First-principles data

Compound, Space group, System, Method, Remark, Result
Mg3YCu8, P1, "neutral point defect Va_Mg (next to 12 Cu, 1 Mg and 3 Y), 36-atom cell, from the pure elements", optB88-vdW, doubtful: it includes the strain energy of another functional's geometry, formation energy 1.28 eV
Al4P3As, P3m1, "Sb substituting for As, 1 in 4", HSE06, -, theoretical widest gap near the Fermi level 1.910 eV; theoretical gap between filled and empty levels 1.910 eV
ScCu9In2, C2/m, -, r2SCAN, -, lattice constant a 8.534 Å; lattice constant b 4.926 Å; lattice constant c 8.524 Å
SrCa3Pt, Pm-3m, "neutral point defect Va_Sr, 40-atom cell, from the pure elements", GAM, doubtful: it includes the strain energy of another functional's geometry, formation energy 1.69 eV
In3GaTeSe3, Pmn21, "neutral point defect Ga_i, 32-atom cell, from the pure elements", OFR2, doubtful: it includes the strain energy of another functional's geometry, formation energy 1.15 eV
Mg2Zr2PdPt3, Imm2, -, r2SCAN, -, mean distance from Pt to its 11 nearest neighbours 2.834 Å
Ni3P, Cmcm, "(001) surface, 13.1 Å film", PBEsol, -, density of states within about 0.2 eV of the Fermi level 0.604 states/eV per atom
BaZnIn3, I4mm, "point defect Hg_Zn, 1 in 5", HSE06, -, density of states within about 0.4 eV of the Fermi level 0.317 states/eV per atom
K2PtCl6-type rubidium hafnium chloride, -, "point defect Ta_Hf, 1 in 4", BLYP, -, net spin moment of the cell 1 μB; largest spin moment on one atom 0.760 μB
scheelite-type zirconium germanate, -, "point defect La_Zr, 1 in 4", r2SCAN, -, lattice constant a 4.938 Å; lattice constant c 10.95 Å; mean distance from the doped site to its 8 nearest neighbours 2.433 Å; change in volume per atom 6.163 %
LiVF4, Cmmm, "(010) surface, 10.0 Å film", r2SCAN, -, surface energy 0.19 J/m2
MgScPt(001) surface, Pnma, 8.3 Å film, HISS, -, theoretical band gap 0.00 eV
La2RuZn3, R-3m, -, PBEsol, -, density of states within about 0.4 eV of the Fermi level 0.770 states/eV per atom
zirconium tungstate, Pmn21, "neutral point defect W_Zr, 44-atom cell", r²SCAN+rVV10, -, net spin moment of the cell 2 μB; largest spin moment on one atom 0.861 μB
GaB2P2Sb(11-20) surface, P3m1, 7.2 Å film, HSEsol, doubtful: it includes the strain energy of another functional's geometry, surface energy 0.97 J/m2
MgScZn3, Cmcm, -, MACE-MPA-0 (machine-learned potential), -, lowest optical phonon at the zone centre (negative if imaginary) 54.73 cm⁻¹